{"compound": "pristine TiN (100) facet", "system": "adsorbed product of the step SiH2(NEt2)2 → SiH2(NEt2)* + NEt2*, adsorption density 0.86 nm⁻²", "method": "r2SCAN on r2SCAN+rVV10 geometries", "remark": "the program warned about the relaxation's electronic state; the product may have lower forms", "surface work function in the presence of the adsorbate [eV]": 2.35}
{"compound": "titanium-doped α-Ga2O3, R-3c, with Ti substituting for 1.56% of the Ga atoms (6.5×10²⁰ /cm³)", "system": "periodic array of neutral dopants, undoped r2SCAN lattice, site symmetry 1, no SOC", "method": "r²SCAN", "remark": "not checked against measurements; another form is close in energy, and other methods may prefer it; dopant states pin the Fermi level, so the carrier count is an estimate", "dopant scattering strength for electrons 1.04 eV from the band edge at scattering vector 0.59 Å⁻¹, as rms matrix element times cell volume [eV Å³]": 42}
{"compound": "a-InGaZnO (In:Ga:Zn = 3:2:1)", "system": "O atom (bonded to 1 In, 2 Ga and 1 Zn; to 2 In, 1 Ga and 1 Zn without the defect; 2.89 Å from the defect) at an O vacancy with one H 6.8 Å away (charge +1; as H on metal; the missing O was bonded to 2 In, 1 Ga and 1 Zn; the metals nearest to the vacant site are Zn at 1.9 Å, In at 1.9 Å, Ga at 2.3 Å, In at 2.5 Å and In at 3.4 Å)", "method": "r²SCAN", "remark": "such values missed their lab check; a learned potential made the glass; includes a lasting rearrangement of the glass", "¹⁷O quadrupolar coupling constant C_Q [MHz]": 4.04, "asymmetry η_Q of the quadrupole coupling tensor": 0.47}
{"compound": "hydroxylated (0001) slab of hexagonal La2O3 (OH coverage: 10.0 nm⁻²)", "system": "C atom (bonded to O and 2 C) of intact adsorbed acetylacetone (enol), adsorption density 0.83 nm⁻²", "method": "r2SCAN on r2SCAN+rVV10 geometries", "remark": "one of several forms of this termination; the surface is metastable, as it has a lower form; at best metastable, as a reacted form is lower; a bond of the surface opens", "ground-state Bader charge of C [e]": 0.57}
{"compound": "a free-standing (011) film of 6 cation layers cut from polar orthorhombic (Pca21) Hf0.5Zr0.5O2", "system": "polar axis c, Hf and Zr in alternate planes, with 3 H2O taken up on each face and 1 × (H⁺ taken off on the positive face and H⁺ added on the negative face) per 37 Å² cell", "method": "r2SCAN+rVV10", "remark": "not checked against measurements; the bare film is only metastable; some molecules are loosely bound and turn easily; sensitive to the arrangement of H", "Δ(E_vac − E_VBM) relative to the bare film (bulk VBM, mean of the two faces) [eV]": -0.30}
{"compound": "amorphous In-Ga-Zn oxide (In:Ga:Zn = 1:1:4)", "system": "Zn atom (bonded to 4 O; 3.44 Å from the defect) at an O vacancy (charge +2; the missing O was bonded to 4 Zn; nearest metals Zn at 1.9 Å, Zn at 2.0 Å, Zn at 2.2 Å, Zn at 2.5 Å and Zn at 3.4 Å)", "method": "r²SCAN", "remark": "not checked against measurements; a learned potential made the glass; includes a lasting rearrangement of the glass; without the cell's charged background, about 0.2 eV higher per unit of positive charge; with the core hole its sign may differ", "Zn 1s binding energy shift in the initial-state approximation, relative to the Zn mean in the pristine film [eV]": 0.06, "defect-induced initial-state shift in the Zn 1s binding energy of the same atom [eV]": 0.61}
{"compound": "Au/Ir(111) (single adatom, B step, triangular microfacet)", "method": "transition-state theory on r2SCAN+rVV10", "remark": "this method missed its lab check on barriers; the program warned about an electronic state", "hop frequency per pathway along the bottom of the step at 25 °C [s⁻¹]": 14000, "hop frequency per pathway along the bottom of the step at 100 °C [s⁻¹]": 570000, "hop frequency per pathway along the bottom of the step at 250 °C [s⁻¹]": 3.9e+07, "hop frequency per pathway along the bottom of the step at 400 °C [s⁻¹]": 4.1e+08}
{"compound": "alpha-Al2O3", "space_group": "R-3c", "system": "Ga on Al's site next to interstitial Cu, charge +3, spin 1, about C1 symmetry, nucleus: O with 1 Cu at 1.90 Å, 3 Al at 1.90 to 2.11 Å and 1 Ga at 2.20 Å, 1.9 Å from the atom with the most spin", "method": "r2SCAN on HSE06 geometries", "remark": "in a test radical the isotropic part was over 25% off the all-electron value", "¹⁷O isotropic hyperfine coupling constant [MHz]": -21.6, "anisotropic ¹⁷O hyperfine coupling constant b (A∥ = a + 2b) [MHz]": -15.5}